{"formula": "HZO (HfZrO₄)", "sg": "Pc", "case": "F_O-Ta_Hf associate, ordered alloy, ground-state structure in each charge state", "xc": "r2SCAN", "remark": "not checked against measurements", "relaxation volume in charge state -2 with the Fermi level at the valence band maximum [Å3]": 3.7, "relaxation volume of the defect with charge -2, electron chemical potential at the CBM [Å3]": -0.4, "dE_f/dε_∥ ((001) biaxial strain, tension positive, charge state -2, E_F = E_VBM) [meV/%]": 10, "∂E_form/∂ε for [100] uniaxial loading with free lateral relaxation, tensile strain positive, charge -2, Fermi energy at the VBM [meV/%]": 67}
{"formula": "zinc-blende GaAs", "sg": "F-43m", "case": "Se on As's site next to a vacancy of As, in the lowest form on its migration path", "xc": "PBEsol", "remark": "the pair may not be bound; a rival form or path lies close; the same calculation in r2SCAN missed its lab check", "relaxation volume in charge state +2 with the Fermi level at the valence band maximum [Å3]": -3.9, "relaxation volume of the defect with charge +2, electron chemical potential at the CBM [Å3]": 30.4}
{"formula": "sinoite (disilicon dinitride oxide)", "case": "N_O-Hᵢ associate, charge-state-specific ground-state geometry", "xc": "HSEsol", "remark": "the pair may not be bound; not checked against measurements", "relaxation volume in charge state -2 with the Fermi level at the valence band maximum [Å3]": 10.9, "relaxation volume of the defect with charge -2, electron chemical potential at the CBM [Å3]": -8.0, "dE_f/dε_∥ ((001) biaxial strain, tension positive, charge state -2, E_F = E_VBM) [meV/%]": -225, "∂E_form/∂ε for [100] uniaxial loading with free lateral relaxation, tensile strain positive, charge -2, Fermi energy at the VBM [meV/%]": -180}
{"formula": "hafnium disilicide (HfSi₂)", "sg": "Cmcm", "case": "Oᵢ-V_Si associate, Si vacancy at Wyckoff 4c, nearest Si neighbor at 2.58 Å", "xc": "r2SCAN", "Ω_rel (supercell size: 216 sites) [Å3]": 5.8, "nearest defect atom–Si distance [Å]": 1.69, "O–vacancy-centre distance [Å]": 1.65, "Bader charge of the O defect atom [e]": -1.57}
{"formula": "diamond cubic silicon", "case": "Pt_Si-S_Si associate, charge-state-specific ground-state geometry", "xc": "HSE06", "remark": "the spin is unsure", "relaxation volume in charge state 0 [Å3]": -4.7, "biaxial strain coefficient of the formation energy, (001) plane, tensile strain positive, charge state q = 0 [meV/%]": 36, "strain derivative of the defect formation energy for uniaxial stress along [110] (tensile strain positive), charge state 0, minimum over defect orientations [meV/%]": -15, "rate of change of the formation energy with uniaxial-stress tensile strain along [110], q = 0, highest value over orientations [meV/%]": 49}
{"formula": "Pt", "sg": "Fm-3m", "case": "S trapped at a vacancy, S next to 8 Pt", "xc": "r2SCAN", "remark": "run without spin, though r2SCAN would give the crystal moments; rough, from a coarse k-mesh", "defect relaxation volume [Å3]": 3.6}
{"formula": "α-Al2O3", "sg": "R-3c", "case": "Ga on Al's site next to N on O's site, in its lowest form at each charge", "xc": "HSE06", "remark": "not checked against measurements", "relaxation volume in charge state -1 with the Fermi level at the valence band maximum [Å3]": 6.1, "relaxation volume of the defect with charge -1, electron chemical potential at the CBM [Å3]": -2.1, "dE_f/dε_∥ ((001) biaxial strain, tension positive, charge state -1, E_F = E_VBM) [meV/%]": -251, "minimum ∂E_form/∂ε over orientations, uniaxial tension along [100] with lateral relaxation, charge state -1, Fermi level at E_v [meV/%]": -96, "max ∂E_form/∂ε for [100] uniaxial stress, tension positive, maximum taken over orientations, charge state q = -1, ε_F = VBM [meV/%]": -78}
{"formula": "diamond-cubic germanium", "sg": "Fd3̄m", "case": "Cd_Ge center, charge-state-specific ground-state geometry", "xc": "r2SCAN", "relaxation volume in charge state -1 with the Fermi level at the valence band maximum [Å3]": 11.1, "relaxation volume of the defect with charge -1, electron chemical potential at the CBM [Å3]": 3.6, "dE_f/dε_∥ ((001) biaxial strain, tension positive, charge state -1, E_F = E_VBM) [meV/%]": -65, "minimum ∂E_form/∂ε over orientations, uniaxial tension along [110] with lateral relaxation, charge state -1, Fermi level at E_v [meV/%]": -57, "max ∂E_form/∂ε for [110] uniaxial stress, tension positive, maximum taken over orientations, charge state q = -1, ε_F = VBM [meV/%]": -7}
{"formula": "4H-silicon carbide", "sg": "P6₃mc", "case": "Ti_Si-V_C associate, charge-state-specific ground-state geometry", "xc": "DD-r2SCAN", "remark": "the spin is unsure; not checked against measurements", "relaxation volume in charge state 0 [Å3]": 0.6, "biaxial strain coefficient of the formation energy, (001) plane, tensile strain positive, charge state q = 0 [meV/%]": 63, "strain derivative of the defect formation energy for uniaxial stress along [100] (tensile strain positive), charge state 0, minimum over defect orientations [meV/%]": -9, "rate of change of the formation energy with uniaxial-stress tensile strain along [100], q = 0, highest value over orientations [meV/%]": 94}
{"formula": "monoclinic hafnium oxide", "case": "Lu_Hf-V_O associate, charge-state-specific ground-state geometry", "xc": "DD-r2SCAN", "remark": "not checked against measurements", "relaxation volume in charge state -1 with the Fermi level at the valence band maximum [Å3]": 4.2, "relaxation volume of the defect with charge -1, electron chemical potential at the CBM [Å3]": 3.0, "dE_f/dε_∥ ((001) biaxial strain, tension positive, charge state -1, E_F = E_VBM) [meV/%]": -111, "∂E_form/∂ε for [100] uniaxial loading with free lateral relaxation, tensile strain positive, charge -1, Fermi energy at the VBM [meV/%]": -68}
{"formula": "Al₃Y", "sg": "P6₃/mmc", "case": "Cᵢ-V_Al associate", "xc": "r2SCAN", "remark": "probably only metastable against splitting into two defects; another form has nearly the same energy", "Ω_rel (supercell size: 288 sites) [Å3]": -5.8, "nearest defect atom–Al distance [Å]": 1.99, "C–vacancy-centre distance [Å]": 1.43, "Bader charge of the C defect atom [e]": -3.26}
{"formula": "wurtzite GaN", "sg": "P63mc", "case": "Sn on Ga's site next to a vacancy of N, in its lowest form at each charge", "xc": "r2SCAN", "remark": "not checked against measurements", "relaxation volume in charge state +2 with the Fermi level at the valence band maximum [Å3]": 7.3, "relaxation volume of the defect with charge +2, electron chemical potential at the CBM [Å3]": 18.7, "dE_f/dε_∥ ((001) biaxial strain, tension positive, charge state +2, E_F = E_VBM) [meV/%]": -176, "minimum ∂E_form/∂ε over orientations, uniaxial tension along [100] with lateral relaxation, charge state +2, Fermi level at E_v [meV/%]": -84, "max ∂E_form/∂ε for [100] uniaxial stress, tension positive, maximum taken over orientations, charge state q = +2, ε_F = VBM [meV/%]": -47}